Computed values

Cd2Sn3O8 in C2/m by MACE-MPA-0 (machine-learned potential) => formation energy -1.63 eV per atom
willemite-II Si3N4 in I-43d, Al replacing Si, 1-in-12 replacement by rSCAN (remark: doubtful: it includes the strain energy of another functional's geometry) => substitution energy 1.01 eV
FeCoNi2B2 in Fmm2 by r2SCAN meta-GGA => volume 8.8 Å³ per atom
TaW2SnSe3S5 in P3m1, neutral Se monovacancy (next to 3 W), vs. pure elements, 48 atoms/cell by r2SCAN meta-GGA (remark: doubtful: it includes the strain energy of another functional's geometry) => formation energy 3.37 eV
rock-salt ZrC in Fm-3m, (001) surface, 9.4 Å film by DFT (PBE) => density of states within about 0.2 eV of the Fermi level 0.154 states/eV per atom
ZrTiN in Cmmm by DFT-LDA (remark: doubtful: it includes the strain energy of another functional's geometry) => formation energy -1.69 eV per atom
ZnSnSb2, thin (110)-oriented layer, thickness t ≈ 9 Å by PBE+D3 => ionization energy 4.48 eV
ordered Mg0.5Zn0.5Cl2 in C2/m by WC => calculated band gap 4.27 eV
CoNi2Si6 in I4/mmm by DFT (PBE) => volume 13.1 Å³ per atom
ordered K0.8Na0.2Cl in C2/m by DFT (PBE) => shortest distance between two atoms 2.969 Å
Na3BiO4 in P2/c, Li replacing Na (site 3 of 3), 1-in-12 replacement by PBE0@PBE => calculated gap between filled and empty levels 3.343 eV
ThHg2(11-20) in P63/mmc, d_slab = 4.8 Å by DFT (PBEsol) => surface energy 1.05 J/m²
BaPbTi2O6 in Pmm2 by DFT (PBE) => lattice constant a 3.908 Å, lattice constant b 7.807 Å, lattice constant c 4.545 Å, density 6.421 g/cm³, mean distance to the nearest neighbour 2.026 Å, mean distance from Ba to its 8 nearest neighbours 2.779 Å
Ga2AlPAs2 in C2 by DFT (PBEsol) => volume 21.9 Å³ per atom
AgSb2AlSe5 in P3m1 by DFT-LDA => density of states within about 0.2 eV of the Fermi level 0.162 states/eV per atom
ordered LiTa0.5Nb0.5O3 in R3, neutral Li monovacancy (site 1 of 2), simulation box of 40 atoms by DFT (PBE) => calculated widest gap near the Fermi level 3.420 eV, calculated gap between filled and empty levels 0.000 eV
MoSTe, neutral Te vacancy in a sheet, under +1% of biaxial strain in its plane, 36-atom cell by DFT (PBE) (remark: doubtful) => electron affinity 3.90 eV
ordered Mg0.5Cd0.25Zn0.25O in Pm, neutral O monovacancy (next to 1 Cd, 1 Mg and 2 Zn), biaxially strained by +0.8% in the (001) plane (ordered-cell indices), supercell of 32 atoms by PBE0@PBE => calculated widest gap near the Fermi level 3.198 eV, calculated gap between filled and empty levels 3.198 eV
Sb2InP3 in P-6m2 by DFT (PBE) => volume 27.0 Å³ per atom
La3CuGeSe7 in P63, neutral interstitial Cu, vs. pure elements, 24 atoms/cell by MACE-MPA-0+D3(BJ) (machine-learned potential) => formation energy 0.81 eV
ordered CsPbBr1.5Cl1.5 in Fmmm by r2SCAN+D3(BJ) (remark: doubtful: it includes the strain energy of another functional's geometry) => formation energy -1.73 eV per atom
IrO2, thin (100)-oriented layer, thickness ~11 Å, S replacing the outermost O atoms by DFT (PBE) => density of states within about 0.2 eV of the Fermi level 0.620 states/eV per atom
Mg6CuSn in Amm2 by DFT (PBE) => lattice constant a 4.959 Å, lattice constant b 6.173 Å, lattice constant c 11.13 Å
Sc5GaN6(100) in C2/m, d_slab = 13.5 Å by DFT (PBE) => surface energy 1.06 J/m²